Computed values

Within LAK ΔSCF on r2SCAN geometries, an O atom (of a hydroxyl; neighbours In at 2.25 Å (which has 5 O), In at 2.31 Å (5 O), In at 2.50 Å (5 O); H at 0.973 Å; 0.97 Å from the defect) at interstitial H (charge -1; as a hydroxyl; nearest metals In at 2.6 Å, Zn at 2.6 Å, In at 2.6 Å, Zn at 2.7 Å and In at 2.9 Å) in amorphous In-Zn mixed oxide with a molar In-to-Zn ratio of 1:1 (remark: a learned potential made the glass; it may ionize in a larger cell; metals trap two of the electrons, and in HSE06 such forms are almost never as stable as charge +1; without the cell's charged background, about 0.2 eV higher per unit of positive charge) is found to have a core-level O 1s binding-energy shift (relative to its element's mean in the defect-free film) of 1.20 eV.